We ran PBE on the (101) face of Co2LaGe2 (I4/mmm) (3.8 Å thin film) and found that its mean nearest-neighbour (NN) spacing is 2.283 Å, its distance between the top and bottom atomic planes of the slab is 3.038 Å and its minimum atomic pair distance r_min is 2.224 Å. We ran PBE on the (110) face of Cu2CoTi (Pmmm) (6.5 Å thin film) and found that its mean nearest-neighbour (NN) spacing is 2.411 Å, its distance between the top and bottom atomic planes of the slab is 4.545 Å and its minimum atomic pair distance r_min is 2.376 Å.